Calculated properties

rev-vdW-DF2 predicts that the ZrCuSi2(100) surface (P4/nmm, no. 129) (t_film = 7.4 Å) has a vacuum work function of 4.54 eV.
r2SCAN+SOC gives Fr2NaInF6 (Fm-3m, no. 225) a m_e* of 0.47 mₑ.
GGA-PBEsol gives a neutral vacant Ti site (Va_Ti) in TiSn2 (Fddd, no. 70) (supercell size: 36 atoms) a density of states N(E) averaged over approximately E_F ± 0.4 eV of 0.772 states/eV per atom.
HISS gives Mg incorporated on the W sublattice (Mg_W) in scheelite-type barium tungstate (I4_1/a, no. 88) (x_Mg = 25%) a total magnetic moment per cell of 4 μB.
GGA-PBEsol gives a neutral vacant Te site (Va_Te) in SrLaTeSe (R3m, no. 160) (supercell size: 28 atoms) a density of states N(E) averaged over approximately E_F ± 0.4 eV of 0.549 states/eV per atom.
r²SCAN gives the U2Ru2Sn(100) surface (P4/mbm, no. 127) (t_film = 3.7 Å) a γ_surf of 1.75 J/m^2.
r²SCAN gives the CoCu6(10-11) surface (R-3m, no. 166) (t_film = 10.8 Å) a net magnetization of 0.26 Bohr magnetons per atom.
r2SCAN+rVV10 predicts that Ni incorporated on the Ga sublattice (Ni_Ga) in In3Ga2P2Sb3 (C2, no. 5) (1 out of 6) has a substitution energy of 1.54 eV.
r²SCAN predicts that the YSc2N(11-20) surface (R-3m, no. 166) (t_film = 6.5 Å) has a γ_surf of 1.29 J/m^2.
r²SCAN gives Sn substituting for Ga in CuHg2GaSe4 (I-4) (1 in 5) an a of 5.963 Å, a unit-cell parameter c of 11.64 Å, an average distance from the dopant site to its 4 nearest neighbors of 2.644 Å and a relative change in volume per atom of 1.921 %.
r²SCAN gives N incorporated on the Se sublattice (N_Se) (site 2 of 3) in Y6AsSe5 (C2/m, no. 12) (1 out of 15) an a of 7.015 Å, a b lattice parameter of 12.15 Å, a unit-cell parameter c of 7.056 Å, an average distance from the dopant site to its 6 nearest neighbors of 2.490 Å and a relative change in volume per atom of -1.863 %.
MACE-MPA-0 (machine-learned potential) gives CaCdV2O7 (C2) a bulk modulus K of 79 GPa.
LDA gives Cu3Sn (P63/mmc) a density of states N(E) averaged over approximately E_F ± 0.4 eV of 0.255 states/eV per atom.
GGA-PBEsol predicts that Pb incorporated on the Nb sublattice (Pb_Nb) in TaNbW2 (F-43m, no. 216) (1 out of 8) (remark: doubtful) has a density of states N(E) averaged over approximately E_F ± 0.4 eV of 0.681 states/eV per atom.
BEEF-vdW predicts that a slab model of the (110) surface of Sc2CuS (roughly 10 angstroms thick, using the ordered phase's crystallographic axes) has a vacuum work function of 3.24 eV.
r²SCAN predicts that Sn incorporated on the As sublattice (Sn_As) in Cs3Li3As2 (R-3m, no. 166) (1 out of 8) has a total magnetic moment per cell of 1 μB and a maximum local spin moment of 0.189 μB.